GGA-PBEsol predicts that rock-salt AlN with 6.25% Zr substitution and 2.08% compensating cation vacancies (both per cation site) (stress-free, Al$_{44}$Zr$_{3}$N$_{48}$ SQS supercell, one configuration) (remark: the same calculation in HSE06 missed its lab check) has a calculated energy band gap (counting any defect levels) of 2.1 eV.

DD-r2SCAN + one-dimensional multiphonon theory with HSE06 coupling predicts that interstitial N in α-quartz SiO2 [P3221] (net spin 1 μB at charge 0 and 0 μB at charge -1) (remark: depends on where the coupling is taken; such values missed their lab check badly, and real capture can be far faster) has a σ$_{n}$ (direct multiphonon, 300 K, q = 0) of 9.2e-21 cm².

PW6B95-D3(BJ)//ωB97X-D3(BJ) gives the gas-phase abstraction CuCl + SiH3 → Cu + SiH3Cl (remark: the same calculation in ωB97M-V missed its lab check on activation energies) a doublet TS enthalpy relative to isolated reactants (T = 298 K) of -78.1 kJ mol⁻¹.

r2SCAN ΔSCF on r2SCAN+rVV10 geometries gives a Cl atom (in Cl5Si2; bonded to Si, and to Al of the surface; Cl-Si 2.39 Å, Cl-surface Al 2.39 Å) of reacted Si2Cl6 (split into Cl5Si2 (on Al and O) and Cl (on Al)) on bare α-Al2O3(0001) (coverage 0.73 per nm²) (remark: not checked against measurements; other products may be lower) a Cl 2p3/2 binding energy minus that of Cl bonded to Si in gaseous Si$_{2}$Cl$_{6}$ of -2.67 eV, an initial-state Cl 2p3/2 chemical shift referenced to Si-bonded Cl in the free Si$_{2}$Cl$_{6}$ molecule of -1.36 eV and a final-state term of ΔBE(Cl 2p3/2) vs. gas-phase Si$_{2}$Cl$_{6}$ (reference Cl bonded to Si) of -1.31 eV.

r²SCAN gives the Σ9 (771)/(-5-57)[1-10] asymmetric tilt grain boundary in diamond-cubic Si (remark: from thin grains and few k-points, so it can be tenths of an eV off; the two grains' band edges are offset, which narrows the gap; a lower structure may exist; may depend on the cell's size) a topmost occupied level with respect to the bulk VBM of -0.09 eV and a lowest empty level relative to the bulk CBM of 0.03 eV.

r2SCAN+rVV10 predicts that the reaction [C2H3O2]* + HfCp(NMe2)3 → NMe2* + [C2H3O2]Hf(C5H5)(NMe2)2* (HfCp(NMe2)3 = (cyclopentadienyl)tris(dimethylamido)hafnium) at a full inhibitor layer of acetic acid (bound by AcOH + OH* → C2H3O2* + H2O; 6.7 per nm²), less one molecule per cell, on OH-terminated amorphous HfO$_{2}$ (6.7 OH nm⁻²) (lateral cell area: 1.19 nm²) (remark: one patch of a glass that a learned potential made) has an atoms-in-molecules (AIM) charge of the reacting O atom at the transition state of -1.32 e and an atoms-in-molecules (AIM) charge of the reacting N atom at the transition state of -1.18 e.

r2SCAN-D4/SMD//B3LYP-D4 predicts that H$_{3}$PO$_{4}$-induced splitting of Sn(OH)$_{3}$-OSn(OH)$_{3}$ (SnO$_{2}$ model cluster) at its Sn–O bond under aqueous conditions (extra explicit waters: 3, etchant: 1 M, path: new group binds to the metal first) (remark: this method missed its lab check; in ωB97M-V/SMD it lies below a neighboring minimum, so is no barrier from that side; includes the metal's uptake of water; the metal may hold too few waters; forms with a further bridge, which can be much lower, were left out) has a free energy of the second transition state (2 hydrogen transfers) with respect to the isolated reactants at 25 °C of -69.9 kJ mol⁻¹ and a ΔG(separated reactants → Sn-O cleavage TS3) at 25 °C of -70.9 kJ mol⁻¹.

HSE06 on r2SCAN+rVV10 geometries gives zinc blende Al0.75Sc0.25N with O on 12.5% of the anion sites and compensating vacancies on 4.17% of the cation sites (stress-free, one quasi-random Al34Sc12N42O6 cell) (remark: this method missed its lab check) a calculated energy band gap (counting any defect levels) of 3.0 eV.

scalar-relativistic r2SCAN predicts that a two-atom system of uncharged Zr and I in free space (putative electronic ground state) has an energy of the next electron configuration found above the lowest at 0.5 Å separation of 0.65 eV, an energy of the next electron configuration found above the lowest at 0.6 Å separation of 0.74 eV, an energy of the next electron configuration found above the lowest at 1.1 Å separation of 0.81 eV, an energy of the next electron configuration found above the lowest at 1.2 Å separation of 0.56 eV, an energy of the next electron configuration found above the lowest at 1.3 Å separation of 0.26 eV and an energy of the next electron configuration found above the lowest at 1.4 Å separation of 0.26 eV.

HSE06 (relaxed in HSE06) gives Cl on O's site in amorphous InGaZnO4 (at an O site originally bonded to Ga at 1.83 Å, In at 2.11 Å, In at 2.18 Å, In at 2.27 Å) (remark: a learned potential made the glass; not checked against measurements; one site in one model; a lower form of another sort isn't counted) a reaction energy ΔE for V_O (charge 0) + ½Cl$_{2}$ → filled site (charge +1) with E$_{F}$ at the conduction band minimum (negative if favourable) of -0.68 eV and a reaction energy ΔE for V_O (charge +2) + ½Cl$_{2}$ → filled site (charge +1) with E$_{F}$ at the conduction band minimum (negative if favourable) of -1.36 eV.

r2SCAN+rVV10//rev-vdW-DF2 gives Si(CH$_{3}$)$_{2}$(CHCH$_{2}$)* dissociation into Si(CH$_{3}$)$_{2}$* and CH$_{2}$CH* on Cu(111) (remark: not checked against measurements) a reaction energy relative to isolated adsorbed species, without coadsorbate interactions of 0.83 eV.

HSE06-D3(BJ)//r2SCAN+rVV10 gives the reaction Zn* + 2 Cl* + HCOOH(g) → Zn vacancy + ZnCl(HCOO)(g) + HCl(g) at a top Zn atom (originally bonded to 4 Cl) on (100) facet of δ-ZnCl$_{2}$ (lateral cell area of 1.82 nm²) (remark: r2SCAN+rVV10 missed its lab check on which materials etch) a ΔE$_{rxn}$ per atom removed (overall reaction) of 3.14 eV.

rev-vdW-DF2 gives the band of the symmetric Ru-C stretch of CH3 bonded to three Ru (mixed with the skeletal bend at Ru bonded to C and 9 Ru; one mode per cell) at the reacting site before the step Me* + H* → CH4 (earlier: CH4 dissociates at a bond to H) on uncovered (0001) face of ruthenium (lateral cell size 1.0 nm²) (remark: such values missed their lab check in r2SCAN+rVV10) a harmonic frequency of 379 cm-1.

r²SCAN predicts that NiPdTe [#62] (crystal structure from r²SCAN, cell edges b, c, a in order of increasing length) has a v$_{F}$ (Fermi-surface average) of 4.49 ×10⁵ m/s.

RPBE on rescaled rev-vdW-DF2 geometries predicts that Ga_Ir in the outermost atomic layer of Ir(111) (remark: the same calculation in rev-vdW-DF2 missed its lab check on pure metals) has a substitution energy of Ga for Ir (Ga referenced to gas-phase GaH$_{3}$ minus 3/2 H$_{2}$, Ir to solid Ir) of -2.32 eV and an energy of segregation from the corresponding site 4.4 Å deep to this site (negative if favorable) of -1.01 eV.

r²SCAN gives a Ga atom (with a share of the trapped electrons; neighbours O at 1.85, 1.89 and 1.97 Å; nearest metal In at 2.64 Å; 1.71 Å from the defect) at an O vacancy (charge 0; the missing O was bonded to 3 In and 1 Ga; nearest metals Ga at 1.7 Å, In at 2.2 Å, In at 2.5 Å, In at 2.6 Å and Zn at 3.1 Å) in amorphous In-Ga-Zn oxide (In:Ga:Zn = 1:3:2) (remark: not checked against measurements; a learned potential made the glass; with the core hole its sign may differ) an initial-state chemical shift of the Ga 1s binding energy from its mean in the defect-free film of -0.17 eV and an initial-state gallium 1s core-electron binding energy minus that of the same atom without the defect of 0.08 eV.